{"formula": "La2FeAlO6", "sg": "P4/mmm", "case": "at 10 GPa", "xc": "CHGNet 0.3.0 (machine-learned potential)", "atomic volume [Å³ per atom]": 11.1}
{"formula": "HfZrTi2O8", "sg": "I-4", "xc": "PBEsol+U", "mh* (harmonic average over directions) [m0]": 1.769}
{"formula": "InTe", "sg": "P-6m2, No. 187", "xc": "PBE+D3(BJ)", "lowest Γ-point phonon frequency excluding acoustic modes (imaginary reported as negative) [cm⁻¹]": 19.29}
{"formula": "ScAlO3", "sg": "R3c", "xc": "LAK", "remark": "doubtful", "average electron effective mass [m0]": 3.71}
{"formula": "Sn2Pt2S4Te3Se", "case": "sheet", "xc": "revPBE", "remark": "doubtful: the gap is so narrow that the bands may be crossed or inverted", "calculated Eg^dir [eV]": 0.102}
{"formula": "LaAlNb2O8", "sg": "Cm, No. 8", "xc": "MACE-MPA-0 (machine-learned potential)", "remark": "doubtful: it relaxed to a cell whose proportions differ from the given one's by over 8%", "ΔEf [eV/atom]": -2.94}
{"formula": "Rb3MnF6", "sg": "I4/mmm, No. 139", "xc": "PET-OMat-S (machine-learned potential)", "lowest Γ-point phonon frequency excluding acoustic modes (imaginary reported as negative) [cm⁻¹]": -96.49}
{"formula": "TaRuCoIn", "sg": "P4mm, No. 99", "xc": "PET-OMat-S (machine-learned potential)", "ΔEf [eV/atom]": -0.21}
{"formula": "Cd2Hg5Se7", "sg": "R3m, No. 160", "xc": "GGA-PBEsol", "ΔEf [eV/atom]": -0.30}
{"formula": "ZrSi2O6", "sg": "C2", "case": "on the lattice of GeSi2O6", "xc": "GGA-PBEsol", "average nearest-neighbour interatomic distance [angstrom]": 1.658, "mean distance between the zirconium site and the 4 closest atoms [angstrom]": 1.947}
{"formula": "ScNbO4", "sg": "Cmmm, No. 65", "case": "ε_[100] = -0.75%, uniaxial", "xc": "GGA-PBE", "lowest Γ-point phonon frequency excluding acoustic modes (imaginary reported as negative) [cm⁻¹]": -157.8}
{"formula": "ZrVO4", "sg": "Pmc21, No. 26", "case": "keeping the TiVO4 lattice", "xc": "r²SCAN", "net magnetic moment μ [μB/atom]": 0.17}
{"formula": "Ni2LiAg3H4", "sg": "Amm2, No. 38", "xc": "PET-OMat-S (machine-learned potential)", "atomic volume [Å³ per atom]": 10.3}
{"formula": "InGa3O6", "sg": "R3, No. 146", "xc": "GLLB-SC", "average electron effective mass [m0]": 0.26}
{"formula": "SnSi2CGe2", "sg": "Imm2, No. 44", "case": "+2% (001) biaxial strain", "xc": "PBEsol+D3", "remark": "doubtful: the k-mesh, or the interpolation on it, may be too coarse", "electronic DOS in a window of about ±0.2 eV centered on the Fermi energy [states/eV per atom]": 0.217}
{"formula": "Mg2MnAlO5", "sg": "Ima2", "xc": "PBE+U", "net magnetic moment μ [μB/atom]": 0.44}
{"formula": "Si3Ge2Sn", "sg": "Imm2, No. 44", "case": "ε_[100] = -1.6%, uniaxial", "xc": "GGA-PBEsol", "calculated Eg^dir [eV]": 0.184}
{"formula": "ReSSe", "sg": "P-6m2, No. 187", "xc": "PBE+D3(BJ)", "electronic DOS in a window of about ±0.2 eV centered on the Fermi energy [states/eV per atom]": 0.848}
{"formula": "AuCuIn", "sg": "F-43m, No. 216", "xc": "RPBE", "atomic volume [Å³ per atom]": 21.3}
{"formula": "VSnSe4", "sg": "P-3m1, No. 164", "case": "ε_[11-20] = +1.5%, uniaxial", "xc": "LDA", "electronic DOS in a window of about ±0.2 eV centered on the Fermi energy [states/eV per atom]": 0.472, "electron spin polarization in an energy window around EF [%]": 65.48, "maximum atom-resolved spin moment [μ_B]": 1.198}
{"formula": "W3VS8", "sg": "P-6m2", "case": "-1.5% biaxial strain in the (0001) plane", "xc": "PBE+D3(BJ)", "lattice parameter along the a axis [angstrom]": 3.103, "unit-cell parameter c [angstrom]": 24.08, "density [g/cc]": 7.101, "average nearest-neighbour interatomic distance [angstrom]": 2.381, "minimum first-shell coordination distance d_min of V [angstrom]": 2.331, "maximum first-shell bond length around vanadium [angstrom]": 2.331}
{"formula": "BaSc2SnO6", "sg": "R32, No. 155", "xc": "PBE+U+D3(BJ)-ATM", "average electron effective mass [m0]": 0.41}
{"formula": "Hf4Ti3N7", "sg": "R-3m, No. 166", "case": "ε_[0001] = +4.5%, uniaxial", "xc": "MACE-MPA-0 (machine-learned potential)", "strain energy [meV atom⁻¹]": 20.99, "uniaxial stress (tension positive) [GPa]": 13.72}
{"formula": "PtGe2", "sg": "Cmce, No. 64", "xc": "LDA", "remark": "without LO-TO splitting", "highest Γ-point phonon frequency [cm⁻¹]": 248}
{"formula": "TaW2SnSe8", "sg": "Pmm2", "xc": "LDA", "electronic DOS in a window of about ±0.4 eV centered on the Fermi energy [states/eV per atom]": 0.445}
{"formula": "Ge8SSe4Te3", "sg": "Pm, No. 6", "case": "uniaxially strained by +4.5% along [010], zero transverse strain", "xc": "HSE06@PBE", "calculated Eg^dir [eV]": 0.985}
{"formula": "Ge3Si5", "sg": "P3m1, No. 156", "case": "-0.5% (0001) biaxial strain", "xc": "Tersoff (force field)", "strain energy [meV atom⁻¹]": 0.642, "mean in-plane stress (negative in compression) [GPa]": -1.012}
{"formula": "h-BN", "sg": "P63/mmc, No. 194", "case": "ε_[11-20] = -1.6%, uniaxial", "xc": "revPBE", "remark": "doubtful: the cell may not be fully relaxed", "average electron effective mass [m0]": 0.52}
{"formula": "Ba2SnTiO6", "sg": "Fm-3m", "case": "-2% biaxial strain in the (001) plane", "xc": "rigid-ion Morse (force field)", "atomic volume [Å³ per atom]": 13.1}
{"formula": "TaNb2C3", "sg": "P-6m2, No. 187", "case": "+2.4% (0001) biaxial strain", "xc": "GGA-PBEsol", "electronic DOS in a window of about ±0.4 eV centered on the Fermi energy [states/eV per atom]": 0.439, "strain energy [meV atom⁻¹]": 25.35, "mean in-plane stress (negative in compression) [GPa]": 12.37}
{"formula": "2H-SiGe", "case": "+0.8% (10-10) biaxial strain", "xc": "GFN1-xTB (tight binding)", "calculated Eg^dir [eV]": 1.067}
{"formula": "Mg4Zn4S5Se3", "sg": "R3m", "xc": "SevenNet-0 (machine-learned potential)", "VRH shear modulus G [GPa]": 22.65, "Young's modulus (Voigt–Reuss–Hill average) [GPa]": 59.97, "elastic constant C11 [GPa]": 88.62, "elastic constant C12 [GPa]": 43.69, "elastic constant C13 [GPa]": 36.11, "elastic constant C33 [GPa]": 101.8}